1. Ac2AsSe in P4/mmm, #123: DFT (r2SCAN) surface energy for the energetically favored orientation and termination 0.51 J m-2, work function of the most stable termination of the lowest-energy surface 1.98 eV
2. Sr2Ir3O8 in C2/m, #12: hybrid DFT (HSE06) calculated band gap 1.43 eV
3. Cd3BeO4 in Pmn21, #31: hybrid DFT (HSE06) calculated band gap 1.84 eV
4. CsRbSiTe3 in C2/m, #12: r²SCAN+rVV10 bulk elastic modulus 13 GPa
5. Ca7Mn16BeAs16 in Cm, #8: DFT (r2SCAN) E_form -0.81 eV atom⁻¹
6. La2Ta2O7Br2 in P42/m, #84: DFT (r2SCAN) magnetic moment per atom 0.00 μB per atom
7. Pd5RhTe4 in C2, (110) surface: DFT (r2SCAN) r2SCAN energy change on adsorption of H2S without dissociation -0.90 eV
8. CrVO4-type indium(III) phosphate, (112) face: r²SCAN+rVV10 ionisation energy 8.19 eV
9. Cs2Pd9Ge2Si2 in P-62m: DFT (r2SCAN) E_form -0.32 eV atom⁻¹
10. SrLa2GaHf5Se3S10 in C2/m, #12: DFT (r2SCAN) magnetic moment per atom 0.00 μB per atom
11. TlPrF4 in Pnma, #62: DFT (r2SCAN) E_form -3.58 eV atom⁻¹
12. MgZr3N in Pm-3m, #221, (111) face: DFT (r2SCAN) surface energy per unit area 1.90 J m-2
13. Bi2TiO5 in Cmc21, #36, (110) face: DFT (r2SCAN) surface energy per unit area 0.77 J m-2
14. AuVO3 in Pnma, #62: DFT (r2SCAN) shear modulus of elasticity 7 GPa, Young's modulus 16 GPa
15. Sn2TeSe in R3m, #160, (11-20) face: r²SCAN+rVV10 (remark: perhaps lowered by a distortion) surface energy per unit area 0.39 J m-2
16. WB (tungsten monoboride) in Pnma, #62: DFT (r2SCAN) mass per unit volume 15.57 g cm⁻³, E_coh 7.42 eV atom⁻¹, DOS at EF 0.412 per eV per atom; vs expt.: WB (I41/amd): density = 15.734 g/cm³ (X-ray density); WB (tetragonal, I41/amd): cohesive energy = 7.73 eV per atom (atomization energy from thermochemical data at 298 K)